ordered Zr0.5Ti0.5Se2 in P2/m, sheet, 2 layers; LDA (remark: doubtful); density of states within about 0.2 eV of the Fermi level: 0.185 states/eV per atom
TiW in Cmmm, (010) surface, 13.7 Å film; PBE; density of states within about 0.2 eV of the Fermi level: 1.463 states/eV per atom
FeNiB2 (010) in Pmn21, 15.3 Å film; PBE; density of states within about 0.2 eV of the Fermi level: 0.581 states/eV per atom
TaWGeSi3 (010) in Amm2, 6.9 Å film; PBEsol; density of states within about 0.2 eV of the Fermi level: 0.681 states/eV per atom
FePd (iron palladium) in P63/mmc; LDA; density of states within about 0.2 eV of the Fermi level: 0.795 states/eV per atom; mean Fermi velocity: 3.671 10⁵ m/s; spin polarisation near the Fermi level: -61.14 %; largest spin moment on one atom: 2.757 μB; vs measured: FePd (P4/mmm): ordered moment 2.9 μB (for Fe, neutron diffraction)
hcp metallic silver (10-10) in P63/mmc, 7.5 Å film; LDA (remark: doubtful); density of states within about 0.2 eV of the Fermi level: 0.277 states/eV per atom
tetragonal zirconium trialuminide (100), 6.0 Å film; MS2; density of states within about 0.2 eV of the Fermi level: 0.669 states/eV per atom
Hf3C2N in I4/mmm; PBEsol; density of states within about 0.2 eV of the Fermi level: 0.196 states/eV per atom
Au3Cd2 (001) in C2/m, 9.5 Å film; PBEsol (remark: doubtful: the k-mesh, or the interpolation on it, may be too coarse); density of states within about 0.2 eV of the Fermi level: 0.306 states/eV per atom
Cu2GaBi in P-6m2; PW91; density of states within about 0.2 eV of the Fermi level: 0.325 states/eV per atom; mean Fermi velocity: 10.58 10⁵ m/s
B2 HfCo (110) in Pm-3m, 4.4 Å film; PBEsol (remark: doubtful); density of states within about 0.2 eV of the Fermi level: 0.755 states/eV per atom; largest spin moment on one atom: 0.000 μB
fcc iridium; PBEsol+SOC; density of states within about 0.2 eV of the Fermi level: 0.959 states/eV per atom; mean Fermi velocity: 7.128 10⁵ m/s
NiAl3 (nickel trialuminide) in R-3m, (11-20) face, 4.2 Å film; PBEsol; density of states within about 0.2 eV of the Fermi level: 0.650 states/eV per atom
WC-type molybdenum mononitride (11-20), 8.5 Å film; LDA; density of states within about 0.2 eV of the Fermi level: 0.622 states/eV per atom
Ge2Si in I4/mmm, sheet, 1 layer; r2SCAN (remark: doubtful); density of states within about 0.2 eV of the Fermi level: 0.416 states/eV per atom
MgSc2Ga2 (100) in P4/mbm, 3.6 Å film; PBEsol (remark: doubtful); density of states within about 0.2 eV of the Fermi level: 1.187 states/eV per atom